the ScAg2Zn(110) surface (P4mm) (9.4 Å thin film) was studied in r2SCAN+D3(BJ), where its electron work function equals 3.9 eV.

Within HISS, the VWSn(110) surface (I4/mmm) (8.9 Å thin film) is found to have a magnetic moment of 0.5 μB/atom.

Within HSE06, a neutral P vacancy (site 1 of 6) in In2GaAl3P6 (P3m1) (36-atom cell) is found to have a theoretical energy gap between occupied and unoccupied states of 0.000 eV and a highest spin moment of any atom of 0.107 μB.

Within r2SCAN+rVV10, In8Ga4Sb5P7 (C2) is found to have a ΔHf of -0.3 eV/atom.

As substituting for N (site 2 of 3) in α-P3N5 (C2/c) (1 in 20) was studied in HSE06 (remark: doubtful), where its ΔE_sub equals 3.6 eV.

Within PET-OMAD-S (machine-learned potential), neutral V(Mg) (site 2 of 4) in Mg9In2Sn (P4/mmm) (24-atom cell, chemical potentials of the pure elements) is found to have a defect formation enthalpy ΔHf of 0.7 eV.

Within WC, Cu3Pt2Ag4 (Fmm2) is found to have a theoretical bandgap of 0.0 eV.

Within LDA, neutral V(Al) (4-fold site) in NiZn2Al6 (P31m) (27 atoms per supercell) is found to have a density of states N(E) averaged over approximately EF ± 0.4 eV of 0.375 states/eV per atom.

Within vdW-DF-C09, the V2Cr2GaSe8(110) surface (Imm2) (15.1 Å thin film) (remark: doubtful: it includes the strain energy of another functional's geometry) is found to have a surface energy of 0.5 J m-2.

Within PET-OMat-S (machine-learned potential), the (001) surface of Ti2MoC3 (Pnma) (13.7 Å film) is found to have a surface energy of 3.1 J m-2.

Within r2SCAN+SOC, neutral Ag(Te) in Sc6AgTe2 (P-62m) (27 atoms per supercell) is found to have a density of states N(E) averaged over approximately EF ± 0.4 eV of 1.126 states/eV per atom.

Within PBEsol, Au(Rh) (next to 7 Mg, 6 Rh and 1 V) in Mg3VRh4 (R-3m) (1-in-16 replacement) is found to have a density of states N(E) averaged over approximately EF ± 0.4 eV of 0.479 states/eV per atom.

Within HSE06+D3, an ultrathin sheet of CaBi2S4 (R-3m) (2 ML) is found to have a cleavage energy Ecl of 0.2 J m-2.

A neutral C interstitial in Ca2AgAl7 (P4mm) (40-atom cell) was studied in HSE06, where its density of states N(E) averaged over approximately EF ± 0.4 eV equals 0.262 states/eV per atom.

Ti(Ru) in YRuSi (P4/nmm) (1-in-8 replacement) was studied in LDA, where its density of states N(E) averaged over approximately EF ± 0.4 eV equals 0.746 states/eV per atom.

Neutral F(i) in ScPbIO6 (P312) (27-atom cell, chemical potentials of the pure elements) was studied in WC (remark: doubtful: it includes the strain energy of another functional's geometry), where its defect formation enthalpy ΔHf equals -1.1 eV.

Within r2SCAN+D3(BJ), the V2AlN(11-20) surface (P63/mmc) (5.7 Å thin film) is found to have an electron work function of 3.8 eV.

Neutral Au(i) in MgAu6In (P-6m2) (24-atom cell, chemical potentials of the pure elements) was studied in PBEsol, where its defect formation enthalpy ΔHf equals 2.1 eV.

Within HISS+SOC, the InGa3P3Sb(11-20) surface (P3m1) (8.1 Å thin film) is found to have a theoretical minimum direct band gap of 2.135 eV.

Within r2SCAN, the (100) surface of BaZn2Bi2 (I4/mmm) (5.0 Å film) is found to have a surface energy of 0.5 J m-2.

A neutral Cu vacancy in LaCu4Al8 (Immm) (26-atom cell) was studied in r2SCAN, where its density of states N(E) averaged over approximately EF ± 0.4 eV equals 0.269 states/eV per atom.

Pd3AuBi6Sb2 (R-3) was studied in SevenNet-0 (machine-learned potential), where its c44 equals 8.14 GPa, its isotropic Poisson ratio (VRH) equals 0.446, its speed of sound (longitudinal, polycrystalline) equals 2.731 km/s, its polycrystalline transverse sound velocity equals 0.853 km/s and its Debye temperature from elastic constants equals 97.05 K.

BaSr2Mg2In2 (R-3m) was studied in AM05 (remark: doubtful: it includes the strain energy of another functional's geometry), where its ΔHf equals -0.3 eV/atom.

Within PBEsol+DMFT, the Cr2GaC(11-20) surface (R3m) (7.1 Å thin film) is found to have a largest persistent d-electron local moment in the paramagnet of 2.493 μB and an instantaneous d-shell moment (maximum over sites) of 2.974 μB.

Within r2SCAN, Sc5BiSe4 (Immm) is found to have a density of states N(E) averaged over approximately EF ± 0.4 eV of 0.582 states/eV per atom.

the GaAl2P2Sb(100) surface (I-4m2) (8.0 Å thin film) was studied in WC (remark: doubtful: it includes the strain energy of another functional's geometry), where its surface energy equals 0.7 J m-2.

Within r2SCAN, Au(Pd) (9-fold site) in CaPd4Ga6 (P-6m2) (1-in-12 replacement) is found to have an a of 7.371 Å, a lattice constant c of 4.006 Å, an average distance from the dopant site to its 9 nearest neighbors of 2.688 Å and a relative change in mean atomic volume of 0.833 %.

MoWSi2Ge2 (Cmmm) was studied in HSE06, where its theoretical bandgap equals 0.0 eV.

Al substituting for In in CuInCl4 (I-4) (12.5% Al) was studied in r2SCAN, where its theoretical largest gap near EF equals 1.578 eV and its theoretical energy gap between occupied and unoccupied states equals 1.578 eV.

Within PBEsol, As(N) in cubic antiperovskite PdCu3N (1-in-7 replacement) is found to have a ΔE_sub of 1.2 eV.

A (0001)-oriented film of Fe (thickness ~8 Å, Ni replacing the outermost Fe atoms) was studied in HSE06, where its magnetic moment equals 1.8 μB/atom.

the Sc4S(10-11) surface (R-3m) (8.8 Å thin film) was studied in HSE06, where its theoretical bandgap equals 0.0 eV.